DFT results

O adatom on Mo(321) already carrying 3.0 (CH3)3CN species/nm², 1.67 nm² surface supercell by rev-vdW-DF2 (remark: this method missed its lab check on clean surfaces; the layer has a lower arrangement that the search missed; the search may have missed a lower arrangement of the layer; the clean surface's cell may differ in width) => change in adsorption energy relative to the clean surface (positive = weaker binding) 0.02 eV
CH3CHI on Ru(0001) with 1.3 dmpd nm⁻² preadsorbed, 1.59 nm² cell, dmpd: 2,4-dimethylpentadienyl by optB88-vdW//rev-vdW-DF2 (remark: the same calculation in rev-vdW-DF2 missed its lab check on clean surfaces; the clean surface's cell may differ in width) => change in adsorption energy relative to the clean surface (positive = weaker binding) -1.55 eV